First-principles data

formula, space group, case, functional, remark, E_form [eV/atom]
Zn4InGaO7, P63/mmc, -, SevenNet-l3i5 (machine-learned potential), -, -1.55
TaZr2NbSi4, Pmmm, -, PBE, doubtful: it includes the strain energy of another functional's geometry, -0.39
Si₅GeN₈, "Pm, No. 6", -, PW91, doubtful: it includes the strain energy of another functional's geometry, -0.86
Pb2SeS, P4/mmm, -, PET-OMat-S (machine-learned potential), -, -0.55
LiInTaP₃, "Ama2, No. 40", -, PBEsol, -, -0.17
Mn₃FeSi₄, "R3, No. 146", -, optB88-vdW, doubtful: it includes the strain energy of another functional's geometry, -0.36
NaHgAsS₃, "Cc, No. 9", -, PBE, -, -0.43
AlPN₂, "Pmma, No. 51", -, rev-vdW-DF2, -, -0.22
TiPtSi₂, "Pmmm, No. 47", -, LAK, doubtful: it includes the strain energy of another functional's geometry, -0.44
Cs₂SnBrClI₄, "I4mm, No. 107", -, r2SCAN, -, -1.37
TaWS₂Se₂, "Pm, No. 6", -, PBE+D3(BJ), -, -0.84
SnNbS₂Se₂, "P3m1, No. 156", -, optB88-vdW, -, -0.54
Au₃Cu₃Sn₂, "P-6m2, No. 187", -, MACE-MPA-0 (machine-learned potential), -, 0.00
Sr₂NbTiO₆, "P4/mmm, No. 123", -, TPSS, doubtful: it includes the strain energy of another functional's geometry, -3.08
NiCuAl2, P4/mmm, -, PET-OMat-S (machine-learned potential), -, -0.44
CrFe₃O₆, "R3, No. 146", -, TPSS, doubtful: it includes the strain energy of another functional's geometry, -1.49
In₂GaAl₂N₅, "R3m, No. 160", -, PBEsol+D3, doubtful: it includes the strain energy of another functional's geometry, -0.80
AuNi₃Sn₄, "P2/m, No. 10", -, SevenNet-l3i5 (machine-learned potential), -, -0.23
CaTiGa4, P6/mmm, -, PET-OMat-S (machine-learned potential), -, -0.31
MoSn₃S₈, "R-3m, No. 166", -, r2SCAN, -, -0.46
Pb₂ZrGeN₄, "Cm, No. 8", -, optB88-vdW, -, -0.49
WMo₃Te₈, "Pm, No. 6", -, PBE+D3(BJ), -, -0.22
HfZrS₂Se₂, "P1, No. 1", P1 order with 50% unlike pairs, PBE, doubtful: it includes the strain energy of another functional's geometry, -1.14
TiNbRu2, P4/mmm, -, PBEsol, -, -0.48